When GeSi5 (space group Imm2) is calculated with DFT (PBEsol), the shear modulus (Hill average) is 60.18 GPa, the Young's modulus (Hill average) is 147.5 GPa, the Poisson's ratio (Hill average) is 0.226, the Vickers hardness (empirical estimate) is 9.087 GPa and the longitudinal speed of sound in a polycrystal is 7.674 km/s.

We ran r2SCAN meta-GGA on Li2TiN2 (space group P-3m1) (remark: without LO-TO splitting) and found that its highest zone-center phonon frequency is 699 cm-1.

We ran WC on MnNi2Zn4 (space group R-3m) and found that its density of states within about 0.2 eV of the Fermi level is 0.521 states/eV per atom, its spin polarisation near the Fermi level is -21.23 % and its largest spin moment on one atom is 3.388 μB.

When Mg3HgS4 (space group Cmmm) is calculated with evGW@r²SCAN, the calculated band gap is 1.56 eV.

We ran DFT (PBEsol) on Ba2MgIn3 (space group Cm) and found that its longitudinal speed of sound in a polycrystal is 3.273 km/s, its transverse speed of sound in a polycrystal is 1.912 km/s and its elastic Debye temperature is 199.7 K.

When YZn2Si (space group Amm2) (on the lattice of YZn2Ga) is calculated with r2SCAN meta-GGA, the density of states within about 0.2 eV of the Fermi level is 0.287 states/eV per atom.

We ran HSE06 hybrid DFT on ordered Ga0.25Al0.75P0.75As0.25 (space group R3m) and found that its calculated band gap is 2.09 eV.

We ran MACE-MPA-0+D3(BJ) (machine-learned potential) on Ba3Br2Cl4 (space group Amm2) and found that its highest zone-centre vibration of the computed cell is 202.3 cm⁻¹ and its energy of mixing from BaBr2 and BaCl2 in the P-62m structure is 32.97 meV/atom.